[CCSD(T)//ωB97X-D3(BJ)] BeCl⁺ formation from gas-phase BeCl2 (e⁻ + BeCl2 → BeCl⁺ + Cl + 2e⁻) (remark: not checked against measurements): thermochemical threshold at 0 K = 14.25 eV
[transition-state theory on r2SCAN on r2SCAN+rVV10 geometries] silicon oxycarbide (amorphous, 9 at% C, 0 at% H, model formula Si42C10O64), one NO molecule (remark: not checked against measurements; the glass is a bond-switching model; the search can miss sites where the gas takes an electron or reacts; uncertain by an order of magnitude or more; a real film may be far more permeable; in some cells what the saddle joins is unconfirmed, or the top is approximate, as no saddle converged, or the barrier is only a lower bound for its path): log10 of the permeability coefficient in mol/(m·s·Pa) at infinite dilution and 25 °C, median over 5 simulation cells = -24.9, log10 of the permeability coefficient in mol/(m·s·Pa) at infinite dilution and 200 °C, median over 5 simulation cells = -21.4, log10 of the permeability coefficient in mol/(m·s·Pa) at infinite dilution and 400 °C, median over 5 simulation cells = -19.5, log10 of the permeability coefficient in mol/(m·s·Pa) at infinite dilution and 900 °C, median over 5 simulation cells = -17.5
[rev-vdW-DF2] CC(O)O(ads) → CCO(ads) + O(ads) on the Cu(111) surface (remark: this method missed its lab check): activation barrier relative to the adsorbed reactant = 0.33 eV
[PBE0-D3(BJ)//ωB97X-D3(BJ)] reactant complex of the gas-phase ligand exchange CoCp(CO)2 + AlH3 → CoH(CO)2 + AlH2Cp, singlet (remark: not checked against measurements): ΔH_298 with respect to the isolated reactants = -63.4 kJ/mol
[r²SCAN] amorphous InGaZnO_x (In/Ga/Zn molar ratio 1/3/2), O atom (neighbours Ga at 1.83 Å (which has 4 O), Ga at 1.87 Å (4 O), Zn at 1.97 Å (4 O); 2.55 Å from the defect) at an O vacancy holding one H (charge +1; as H on metal; the missing O was bonded to 3 Ga and 1 Zn; nearest metals Ga at 1.8 Å, Ga at 2.2 Å, Ga at 2.3 Å, Zn at 2.3 Å and Ga at 2.9 Å) (remark: not checked against measurements; a learned potential made the glass; without the cell's charged background, about 0.2 eV higher per unit of positive charge; with the core hole its sign may differ): initial-state chemical shift of the O 1s binding energy from its mean in the defect-free film = 0.39 eV, initial-state O 1s core-level binding energy shift relative to the same atom in the defect-free structure = 0.54 eV
[RPBE//rev-vdW-DF2] cyclo[CH2CH2CH2CHCH] adsorbed on N-terminated ε-TaN(10-11) (remark: the same calculation in rev-vdW-DF2 missed its lab check): adsorption energy (negative values indicate binding) = -0.71 eV, ΔE_form (ref. CH4(g) and H2(g)) = 4.66 eV
[HISS] interstitial O in amorphous In-Ga-Zn oxide (In:Ga:Zn = 10:1:1), at a site where it rests at charge 0 as a peroxide ion, with O bonded to In at 2.09 Å, In at 2.24 Å, and O bonded to Zn at 2.06 Å, In at 2.14 Å (remark: a learned potential made the glass; not checked against measurements, and a related check on crystals missed; a single hole may be bound too weakly; one site in one model; a lower form of another sort isn't counted): effective electron–electron correlation energy U = -1.22 eV
[r²SCAN] oxygen vacancy in TiN(001)/a-ZrO2/TiN(001) stack with oxygen content raised by 5.2 atoms per nm², 1.9 Å from the electrode's outer plane at interface 1, at a site bonded to 1 Ti + 2 Zr, 8.6×10¹³ per cm² (remark: one site in one model; only metastable here; includes a wider rearrangement of the stack; only its sign was checked against measurements): change in electron barrier height, ΔΦB,n (positive = higher EWF) = -0.20 eV
[CCSD(T)//ωB97X-D3(BJ)] the gas-phase dissociative electron attachment e⁻ + n-C6H14 → nBu + C2H5⁻, parent molecule: hexane (remark: not checked against measurements): thermochemical threshold at 0 K = 3.96 eV
[HSE06-D3(BJ)//r2SCAN+rVV10] fluorinated (-111) surface of monoclinic HfO2 with 18.3 F atoms per nm², ligand transfer F* + Si(CH3)4 → CH3* + SiF(CH3)3, which hands CH3 to a top Hf atom (originally bonded to 5 F and 3 O), 1.31 nm² cell (remark: not checked against measurements; other bonds change too; the product has a lower form; the starting site has a lower form; the surface is metastable, as it has a lower form): ΔEr from isolated reactants to desorbed products = 1.32 eV, desorption energy of the volatile product = 1.16 eV
[optB88-vdW//r2SCAN+rVV10] pristine (100) surface of TiN, reaction BuCCH → C6H9* + H* (by C-H scission, on the surface's metal atoms; BuCCH = 1-hexyne), 1.16 nm² cell (remark: not checked against measurements): reaction energy to the adsorbed products relative to the separated reactants (annealed surface) = -0.50 eV
[LDA] zb-AlN:Zn,Zr with Zn on 25% and Zr on 25% of cation sites, stress-free, one quasi-random Al24Zn12Zr12N48 cell (remark: not checked against measurements): unit-cell edge length a = 4.531 Å
[r²SCAN] amorphous InGaZnO4 (cooled at 3 K/ps), Ga atom (bonded to 4 O; 3.36 Å from the defect) at an O vacancy holding two H (charge +2; as one H on metal and a hydroxyl; the missing O was bonded to 1 In, 1 Ga and 1 Zn; nearest metals In at 2.0 Å, Ga at 2.0 Å, Zn at 2.5 Å, Zn at 2.9 Å and Ga at 2.9 Å) (remark: not checked against measurements; a learned potential made the glass; without the cell's charged background, about 0.2 eV higher per unit of positive charge; with the core hole its sign may differ): initial-state chemical shift of the Ga 1s binding energy from its mean in the defect-free film = -0.05 eV, initial-state Ga 1s core-level binding energy shift relative to the same atom in the defect-free structure = 0.26 eV
[HSE06] amorphous indium gallium zinc oxide (In:Ga:Zn = 4:1:1 in atomic ratio) with interstitial oxygen, at a site where it rests at charge 0 as a peroxide ion, with O bonded to In at 2.16 Å, In at 2.18 Å, and O bonded to Zn at 2.07 Å, In at 2.32 Å, In at 2.40 Å, Fermi level at the conduction band minimum, against ½O2 (remark: a learned potential made the glass; not checked against measurements, and a related check on crystals missed; one site in one model): E_f (q = 0) = 0.73 eV, E_f (q = -2) = -1.11 eV
[HSE06 ΔSCF on r2SCAN geometries] HZO (Pc), C_O-N_O, polar orthorhombic phase, Hf and Zr in alternate (001) planes, charge +1, on the O site with 2 Hf at 2.12 to 2.24 Å and 2 Zr at 2.15 to 2.26 Å and the O site with 2 Hf at 2.13 to 2.25 Å and 2 Zr at 2.13 to 2.26 Å, atom: C with 1 N at 1.32 Å, 2 Zr at 2.20 to 2.23 Å and 2 Hf at 2.52 to 2.88 Å, part of the defect (remark: such values missed their lab check): C 1s XPS chemical shift vs. C on the O site (q = -2) = 4.91 eV
[optB86b-vdW on r2SCAN geometries] cobalt disilicide (Fm-3m), point defect Li_i (remark: not checked against measurements): solution energy of Li relative to bulk Li = -0.18 eV